Simulation summary

Calculations on an O atom (neighbours Zn at 2.01 Å (which has 4 O), In at 2.14 Å (5 O), In at 2.23 Å (5 O), In at 2.32 Å (6 O)) in non-crystalline In–Ga–Zn oxide with [In]:[Ga]:[Zn] = 5:1:6 (undefected host, quenched structure no. 4, broadening width 1 eV, energies corrected to reproduce the experimental peak in ZnO) with LAK with a full core hole on r2SCAN geometries (remark: not checked against measurements; a learned potential made the glass) yield an absolute height of the 1st of 2 peaks in the oxygen K-edge absorption spectrum of 0.98 Mb and an O K-edge absorption cross section at the 2nd of 2 peaks of 0.98 Mb.

With HSE06 on r2SCAN+rVV10 geometries, we obtain for a freestanding Hf$_{0.5}$Zr$_{0.5}$O$_{2}$ membrane with (100) faces and 6 cation layers, derived from the polar oIII polymorph (Pca2_1) (2 NH$_{3}$ adsorbed for every 26 Å² of each face, alternately stacked Hf and Zr planes, polar direction parallel to c) (remark: not checked against measurements; the lowest empty level may be a vacuum state; sensitive to the arrangement of H; the k-mesh can miss a band edge) an E$_{ea}$ (positively polarised face) of 0.59 eV, an electron affinity χ of the negatively poled surface of 1.31 eV and a theoretical VBM–CBM gap (counting any surface states) of 3.6 eV.

Calculations on the band of the torsion of OH bonded to Si (one mode per cell) at the reacting site before the step O-H* + O-Hf(NEtMe)3* → (O)2Hf(NEtMe)2* + HNEtMe (earlier: Hf(NEtMe)4 binds at O-H and loses NEtMe as HNEtMe) on a-SiO$_{2}$ terminated by OH at an areal density of 4.1 nm⁻² (cell covering 1.5 square nanometres) with r2SCAN+rVV10 (remark: one small patch, and a learned potential made the glass) yield a weight of the assigned motion in the band of 77 %.

With r2SCAN-D4/SMD//B3LYP-D4 with 12 explicit outer waters, we obtain for the aqueous equilibrium [Cu(C2O4)(H2O)4] ⇌ [Cu(C2O4)(OH)(H2O)2]⁻ + H2O + H⁺ (ligand, in any protonation state: oxalate) (remark: the same calculation in ωB97M-V/SMD missed its lab check; the method's mean absolute error on like measurements is 2.6 log units) an ionisation constant pKa at 25 °C of 6.1.

Calculations on the reaction MoOCl4 → MoOCl3* + Cl* (dissociative adsorption) on Cu(111) clean surface (cell cross-section 0.88 nm² parallel to the surface) with RPBE//r2SCAN+rVV10 (remark: not checked against measurements) yield a reaction energy relative to the separated reactants of -0.46 eV and a reaction energy ΔE, separated reactants → product, at the most favorable site found of -0.50 eV.

Calculations on a Si dangling bond (backed by one Ge, one O and one Si) with added OH near the interface of HfO2/SiO2 on Si0.5Ge0.5(001) strained to Si (0.6 Å deep in Si$_{0.5}$Ge$_{0.5}$, from interface 1 at its top (001) face bordering SiO$_{2}$) with r²SCAN (remark: one site in one model; the site was built around H, so may be tight; a lower structure may be missing; not checked against measurements) yield a passivation reaction energy (negative if exothermic) exchanging atoms with O2 molecules and H2 molecules (Fermi level at mid-gap of Si0.5Ge0.5) of -4.52 eV and a passivation reaction energy (negative if exothermic) from H2O, releasing 1/2 H2 (Fermi level at mid-gap of Si0.5Ge0.5) of -2.04 eV.

Calculations on N$_{2}$H$_{4}$ on an a-HfO$_{2}$ surface with an OH density of 6.7 nm⁻² (0.84 intact molecules per nm²) with ωB97M-V//r2SCAN+rVV10 (remark: not checked against measurements; one small patch, and a learned potential made the glass) yield an adsorption energy (negative if bound) of -1.41 eV.

Calculations on gaseous ZnFBr (name: bromofluorozinc) with PBE0-D3(BJ)//ωB97X-D3(BJ) (remark: not checked against measurements) yield an IE_ad of 11.13 eV, a vertical EA of 0.43 eV, an AEA of 1.12 eV and a first VDE of the corresponding monoanion of 2.32 eV.

Calculations on the reaction CHOH* → HCO* + H* on Ni(111) with r2SCAN+rVV10//rev-vdW-DF2 (remark: not checked against measurements) yield a ΔE of reaction with adsorbates at infinite separation of -0.54 eV.

Calculations on β-Ga$_{2}$O$_{3}$ (C2/m) with substitutional W_Ga at a concentration of 3.2×10²¹ cm⁻³ (8.33% of Ga sites) (neutral dopant in a periodic supercell, site coordinated by 6 O, undoped r2SCAN lattice parameters, C$_{s}$ site symmetry, without SOC) with HSE06 on r2SCAN geometries (remark: not checked against measurements) yield a theoretical mean energy of the lowest majority-spin impurity band in the gap (above the valence band edge) of 3.35 eV, a theoretical bottom of the lowest majority-spin impurity band in the gap (above the valence band edge) of 3.17 eV, a theoretical top of the lowest majority-spin impurity band in the gap (above the valence band edge) of 3.46 eV, an occupation of the lowest in-gap majority-spin impurity band of 100 %, a share on W of the lowest majority-spin impurity band in the gap of 81 % and a share on W's neighbors of the lowest majority-spin impurity band in the gap of 10 %.

With r²SCAN, we obtain for H_i in a-In-Ga-O (In:Ga = 1:1) (net charge -1, bond lengths: H-Ga 1.77 Å, H-In 2.14/2.30 Å, closest H-O contact: 2.39 Å) (remark: a learned potential made the glass; this method's wavenumbers just missed their lab check) a highest harmonic vibrational frequency of H of 1289 1/cm and a net charge on H by Bader partitioning of -0.51 e.

Calculations on BBr* → B* + Br* on W(110) with harmonic transition-state theory on optB88-vdW//rev-vdW-DF2 (remark: the same calculation in rev-vdW-DF2 missed its lab check on barriers) yield a log10 of the forward rate coefficient in s⁻¹ at 200 °C of 9.4, a log10 of the forward rate coefficient in s⁻¹ at 300 °C of 9.9, a log10 of the forward rate coefficient in s⁻¹ at 400 °C of 10.2 and a common logarithm of the rate constant of the back reaction in s⁻¹ per site, at 300 °C and unit coverages of 4.2.